* H/O/TiN(111) with a full O layer on the next-layer N sites and an H:O ratio of 1:3, H sitting on O, reaction O-[C6H11]* + HfCl4 → O-HfCl3* + [C6H11]Cl at a full inhibitor layer of 3-hexyne (bound by hexyne + H* → C6H11*; 3.1 per nm²), 1.62 nm² supercell: optB88-vdW//r2SCAN+rVV10 (remark: not checked against measurements; from a constrained structure, not a true saddle) transition-state energy (relative to the separated reactants) 3.99 eV, activation barrier (from the adsorbed state) 4.55 eV
* pristine Ru(0001), reaction C8H18O3P* + H2O → OctPO3H2 + OH* at a full inhibitor layer of octylphosphonic acid (bound by OctPO3H2 → PC8H18O3* + ½ H2; 5.7 per nm²), supercell area 1.57 nm², p$_{gas}$ = 10 Pa: transition-state theory on r2SCAN+rVV10 (remark: this method missed its lab check on layers' densities and losses; a higher saddle may lie on the way; other bonds change too) log10 of the reverse rate constant in s⁻¹ (250 °C) 12.4, log10 of the reaction probability per collision (250 °C) -29.4
* a-SiO$_2$ (4.1 OH/nm²), reaction O-[C3H9Si]* + GaMe3 → O-GaMe2* + [C3H9Si]Me (GaMe3 = trimethylgallium) at a full inhibitor layer of (dimethylamino)trimethylsilane (bound by SiMe3(NMe2) + H* → SiC3H9* + C2H7N; 2.8 per nm²), 1.45 nm² supercell: HSE06-D3(BJ)//r2SCAN+rVV10 (remark: not checked against measurements; one patch of a glass that a learned potential made; the slab has a lower form) transition-state energy (relative to the separated reactants) 1.74 eV, activation barrier (from the adsorbed state) 2.27 eV, reaction energy (from the separated reactants to the adsorbed products) -0.10 eV, reaction energy (from the separated reactants to the separated products) 0.36 eV
* a-HfO$_2$ (6.7 OH/nm²), reaction O-H* + Hf(NEtMe)4 → O-Hf(NEtMe)3* + HNEtMe (Hf(NEtMe)4 = tetrakis(ethylmethylamido)hafnium) at a full inhibitor layer of ethanol (bound by EtOH + OH* → C2H5O* + H2O; 5.9 per nm²), less one molecule per cell,, 1.19 nm² supercell: rev-vdW-DF2//r2SCAN+rVV10 (remark: not checked against measurements; one patch of a glass that a learned potential made) transition-state energy (relative to the separated reactants) 1.66 eV, shift of the transition-state energy by the inhibitor (inhibited less uninhibited surface, each at its best site) 3.42 eV, reaction energy (from the separated reactants to the adsorbed products) 0.82 eV, reaction energy (from the separated reactants to the separated products) 0.54 eV
* bare Cu(111), reaction [C6H6N]* + Cu(hfac)2 → hfac* + [C6H6N]Cu(hfac) (Cu(hfac)2 = bis(hexafluoroacetylacetonato)copper) at a full inhibitor layer of aniline (bound by aniline → C6H6N* + ½ H2; 5.4 per nm²), less one molecule per cell,, 1.48 nm² cell: rev-vdW-DF2//r2SCAN+rVV10 (remark: not checked against measurements; a product has no bond to the surface, and might desorb; a surface atom is drawn up, over an unknown barrier) reaction energy (from the separated reactants to the separated products) 2.12 eV
* bare W(110), reaction HfCp2Cl2 → C10H9Cl2Hf* + H* (by C-H scission; HfCp2Cl2 = dichlorobis(cyclopentadienyl)hafnium) at a full inhibitor layer of aniline (bound by aniline → C6H6N* + ½ H2; 2.7 per nm²), 1.48 nm² cell: rev-vdW-DF2//r2SCAN+rVV10 (remark: not checked against measurements) transition-state energy (relative to the separated reactants) 0.98 eV, activation barrier (from the adsorbed state) 1.77 eV, shift of the transition-state energy by the inhibitor (inhibited less uninhibited surface, each at its best site) 2.85 eV, reaction energy (from the separated reactants to the adsorbed products) -0.10 eV